DFT-HSE06 gives F on O's site next to Si on Zr's site in monoclinic ZrO2 (P21/c) (charge 0, spin 1/2, on the O site with 4 Zr at a mean 2.21 Å, about C1 symmetry, nucleus: O with 3 Zr at 2.07 to 2.15 Å, 2.85 Å from the atom with the most spin) (remark: this charge is never the stable one) a ¹⁷O Fermi contact term of -26.2 MHz, a ¹⁷O anisotropic hfi parameter (A∥ − a)/2 of -2.64 MHz, a ¹⁷O NQCC of -0.94 MHz, an EFG asymmetry parameter η of 0.42, a local spin population from Voronoi analysis of 0.034 electrons and a PAW-sphere s spin population of the atom of 0.003 electrons.

harmonic transition-state theory on r²SCAN+rVV10//rev-vdW-DF2 gives the elementary step CH3CHCH2* → CH3CHCH* + H* on the Al/Cu-terminated θ-CuAl2(101) surface (remark: the same calculation in rev-vdW-DF2 missed its lab check on barriers) a log10 of the forward rate coefficient in s⁻¹ at 200 °C of 4.9, a log10 of the forward rate coefficient in s⁻¹ at 300 °C of 6.4, a log10 of the forward rate coefficient in s⁻¹ at 400 °C of 7.4, a log10 of the reverse rate coefficient in s⁻¹ per surface site at 300 °C, for unit coverages of the reacting species of 1.1 and a log10 of the fraction of gas-phase collisions with the surface that lead to reaction at 300 °C of -6.9.

r²SCAN+rVV10 predicts that a free-standing (001) film of 6 cation layers cut from polar orthorhombic (Pca21) Hf0.5Zr0.5O2 (polar axis c, Hf and Zr in alternate planes, 1×2 cell, with 2 × (OH⁻ added on the positive face and H⁺ added on the negative face), doped with 1 Ca for Hf and 1 O vacancy per 53 Å² cell, dopants in the outermost cation layer at the polarization's positive face) (remark: not checked against measurements; includes a lasting rearrangement of the host) has a mean effective coordination number (ECoN) of Ca of 5.1, a mean Ca–ligand bond length of 2.388 Å, an average Bader effective charge of Ca of 1.64 e, a minimum distance between Ca and the oxygen vacancy of 1.96 Å and an average change in bond vectors far from the dopants of 0.01 Å.

LAK on r²SCAN geometries gives an O atom (bonded to 2 Ga and 1 Zn; 3.68 Å from the defect) at an O vacancy (charge +2; the missing O was bonded to 1 Ga and 3 Zn; nearest metals Zn at 2.2 Å, Zn at 2.4 Å, Zn at 2.8 Å, Ga at 2.9 Å and Ga at 3.1 Å) in non-crystalline Ga-Zn oxide of metal composition Ga:Zn = 1:5 (remark: such values missed their lab check; a learned potential made the glass; includes a lasting rearrangement of the glass) a NQCC C_Q for ¹⁷O of 5.15 MHz.

DFT-r2SCAN predicts that antipolar orthorhombic (Pbca) Hf0.5Zr0.5O2 with Mg on 6.25% of the cation sites and compensating vacancies on 3.12% of the O sites (clamped to the polar phase's (001) plane at -2% biaxial strain, in its own lowest orientation, one quasi-random Hf15Zr15Mg2O62 cell) (remark: not checked against measurements) has an energy referenced to the polar Pca21 film of -40.7 meV per formula unit.

DFT-r2SCAN gives a Ga vacancy near the interface of Al2SiO5 on GaN(0001) (4.1 Å into the GaN from interface 2, the N face, (000-1), of GaN against Al2SiO5, at a site bonded to 4 N) (remark: one site in one model; the defect moves or rebonds away from this site; not converged with the cell's size; the same calculation in HSE06 missed its lab check) a +3/+2 CTL relative to the GaN VBM of 0.43 eV and a +2/0 CTL relative to the GaN VBM of 0.35 eV.

DFT-HSE06 predicts that O-site vacancy in 5:1 In:Sc amorphous oxide (cation atomic ratio) (E_F at the CBM, referenced to ½O2) (remark: a learned potential made the glass; not checked against measurements; at some sites another trap is over 1 eV lower) has a formation energy spread (1σ) over sites at charge 0 of 0.67 eV.

optB88-vdW on rev-vdW-DF2 geometries gives an ordered monolayer of the phosphonic acid C12H24F3O3P (R-PO(OH)2 → RPO3H* + H*, R = 12,12,12-trifluorododecyl, H* on a surface anion) on clean GaN(10-10) surface (remark: not checked against measurements; a small difference, which magnifies errors; at one density or more, protons moved, so the layer isn't quite the equation's product) an energy change per molecule added on taking the packing density from 2.43 to 3.04 per nm² (negative if energy is released) of -6.9 eV and an energy change per molecule added on taking the packing density from 3.04 to 4.06 per nm² (negative if energy is released) of -3.2 eV.